First-principles data

At the hybrid DFT (HSE06) level, a neutral palladium monovacancy (site 2 of 4) in intermetallic LaPd$_{9}$In$_{2}$ in P4/mmm (24-atom simulation cell, with respect to the elemental phases) (remark: doubtful: it includes the strain energy of another functional's geometry) shows a defect formation energy of 1.33 eV.
According to rMS-RPBEl, a neutral molybdenum-on-tungsten antisite defect in intermetallic NbW$_{2}$Mo$_{5}$ in I4/mmm (32-atom simulation cell, with respect to the elemental phases) (remark: doubtful: it includes the strain energy of another functional's geometry) has a defect formation energy of 0.05 eV.
According to SCAN+rVV10, a neutral magnesium monovacancy in intermetallic MgScNi$_{4}$ in F-43m (24-atom simulation cell, with respect to the elemental phases) (remark: doubtful: it includes the strain energy of another functional's geometry) has a defect formation energy of 2.19 eV.
At the DFT-PBEsol level, a neutral Co vacancy in Cs2Pd2CoS4 in Fmmm (36-atom cell, from the pure elements) shows a defect formation energy of 1.84 eV.
At the TM level, a neutral indium monovacancy (site 6 of 6) in In$_{3}$N$_{2}$P in P3m1 (36-atom simulation cell, with respect to the elemental phases) (remark: doubtful: it includes the strain energy of another functional's geometry) shows a defect formation energy of 4.74 eV.
According to SOGGA11, a neutral germanium-on-tin antisite defect (3-fold site) in SnGe$_{3}$S$_{2}$Se$_{2}$ in Cm (32-atom simulation cell, with respect to the elemental phases) (remark: doubtful: it includes the strain energy of another functional's geometry) has a defect formation energy of 0.80 eV.
According to hybrid DFT (HSE06), a neutral interstitial hydrogen atom in SrRh$_{2}$SiAs in I4mm (25-atom simulation cell, with respect to the elemental phases) (remark: doubtful: it includes the strain energy of another functional's geometry) has a defect formation energy of 0.50 eV.
At the hybrid DFT (HSE06) level, a neutral oxygen monovacancy (site 4 of 5) in Lu$_{2}$AlNbO$_{7}$ (lutetium aluminum niobium oxide) in Cm (33-atom simulation cell, with respect to the elemental phases) shows a defect formation energy of 6.05 eV.
According to SevenNet-0 (machine-learned potential), a neutral potassium-on-strontium antisite defect (site 2 of 2) in KSr$_{2}$InBr$_{6}$ (potassium strontium indium bromide) in R3 (30-atom simulation cell, with respect to the elemental phases) has a defect formation energy of 1.82 eV.
At the mBEEF level, a neutral chlorine monovacancy (site 2 of 2) in Mn$_{2}$Cl$_{2}$BrI in Cm (24-atom simulation cell, with respect to the elemental phases) (remark: doubtful: it includes the strain energy of another functional's geometry) shows a defect formation energy of 3.78 eV.
According to PBEsol+D3(BJ), a neutral H vacancy (site 3 of 5) in InNH5OF4 in P-1 (24-atom cell, from the pure elements) (remark: doubtful: it includes the strain energy of another functional's geometry) has a defect formation energy of 3.16 eV.
According to AM05, a neutral hydrogen monovacancy in RbGaPH in P3m1 (36-atom simulation cell, with respect to the elemental phases) (remark: doubtful: it includes the strain energy of another functional's geometry) has a defect formation energy of 0.91 eV.
At the hybrid DFT (HSE06) level, a neutral silicon monovacancy (next to 2 Si and 2 Te) in a sheet of Si$_{2}$Te (Si-rich limit, 24-atom supercell) (remark: doubtful: it includes the strain energy of another functional's geometry) shows a defect formation energy of 1.31 eV.
At the r2SCAN+D3(BJ)-ATM level, a neutral interstitial lithium atom in Cd$_{4}$HgZnS$_{6}$ (cadmium mercury zinc sulfide) in P3m1 (36-atom simulation cell, with respect to the elemental phases) shows a defect formation energy of -0.48 eV.
At the MACE-MPA-0 (machine-learned potential) level, a neutral tellurium monovacancy (site 2 of 2) in Sn$_{2}$S$_{3}$Te in P1 (24-atom simulation cell, with respect to the elemental phases) (remark: doubtful: it includes the strain energy of another functional's geometry) shows a defect formation energy of 0.37 eV.
At the MS-PBEl level, a neutral Sr vacancy in SrPt2Cd4 in P42/mnm (28-atom cell, from the pure elements) (remark: doubtful: it includes the strain energy of another functional's geometry) shows a defect formation energy of 3.66 eV.
According to DFT (r2SCAN), a neutral rhodium monovacancy (next to 2 Ga, 8 Rh and 2 V) in intermetallic VRh$_{6}$Ga in P4/mmm (32-atom simulation cell, with respect to the elemental phases) has a defect formation energy of 2.22 eV.
At the vdW-DF-C09 level, a neutral chlorine monovacancy in SbTeCl in P3m1 (27-atom simulation cell, with respect to the elemental phases) (remark: doubtful: it includes the strain energy of another functional's geometry) shows a defect formation energy of 2.50 eV.
According to DFT (LDA), a neutral Ag vacancy in PdAu9Ag2 in P4/mmm (24-atom cell, from the pure elements) (remark: doubtful: it includes the strain energy of another functional's geometry) has a defect formation energy of 1.67 eV.
According to BEEF-vdW, a neutral antimony self-interstitial in CsKAgSb (cesium potassium silver antimonide) in P2$_{1}$/m (32-atom simulation cell, with respect to the elemental phases) (remark: doubtful: it includes the strain energy of another functional's geometry) has a defect formation energy of 1.43 eV.
At the DFT (r2SCAN) level, a neutral selenium monovacancy (site 5 of 5) in CdZn$_{5}$SSe$_{5}$ in P3m1 (36-atom simulation cell, with respect to the elemental phases) shows a defect formation energy of 3.69 eV.
At the PET-OMAD-S (machine-learned potential) level, a neutral silver-on-arsenic antisite defect in Ca$_{3}$Ag$_{3}$As$_{2}$Sb in P31m (27-atom simulation cell, with respect to the elemental phases) shows a defect formation energy of 2.56 eV.
According to r2SCAN+rVV10, a neutral tin monovacancy (11-fold site) in intermetallic Ca$_{2}$Au$_{3}$Sn$_{2}$ in C2/m (42-atom simulation cell, with respect to the elemental phases) has a defect formation energy of 2.47 eV.
According to DFT (LDA), a neutral tantalum monovacancy (site 1 of 2) in CrTiTaC$_{3}$ (chromium titanium tantalum carbide) in Cm (24-atom simulation cell, with respect to the elemental phases) (remark: doubtful: it includes the strain energy of another functional's geometry) has a defect formation energy of 6.02 eV.